* low-density a-InGaZnO<sub>4</sub> (ρ = 4.75 g/cm³), O atom (bonded to 1 In and 2 Ga; 3.52 Å from the defect) at an O vacancy holding one H (charge +1; as H on metal; the missing O was bonded to 2 In and 1 Ga; nearest metals Ga at 1.9 Å, In at 2.4 Å, In at 2.9 Å, Zn at 3.3 Å and Zn at 4.0 Å): LAK on r2SCAN geometries (remark: such values missed their lab check; a learned potential made the glass) C_Q (e²qQ/h) of ¹⁷O 4.74 MHz
* SiO<sub>2</sub> (amorphous, 4.1 surface OH per nm²), C atom (in C4H12NSi; bonded to 3 H and C; one of 3 alike) of the adsorbed product of the step O-H* + SiH2(NHtBu)2 → O-SiH2(NHtBu)* + tBuNH2, at a coverage of 0.69/nm²: HSE06 ΔSCF on r2SCAN+rVV10 geometries (remark: not checked against measurements; one small patch, and a learned potential made the glass; the surface is metastable, as it has a lower form; the product may have lower forms) core-level C 1s binding-energy shift (relative to C bonded to 3 H and C in gaseous SiH2(NHtBu)2) -0.17 eV